{"formula": "Ba2Sc8Ir5Cu3", "sg": "I4/mmm", "xc": "r2SCAN", "volume per atom [Å3/atom]": 21.1}